r2SCAN with the gap of HSE06, with independent particles gives Pt3V2MgGe3 (Imm2) (gap: HSE06, wavelength: 365, period: 100, width: 30, height: 150) a film RI at 365 nm of 3.69 and a film k at 365 nm of 3.02.
r2SCAN+rVV10, with independent particles gives IrTe3 (P21/c) (gap: own, wavelength: 365, period: 100, width: 30, height: 150) a film RI at 365 nm of 3.36 and a film k at 365 nm of 2.85.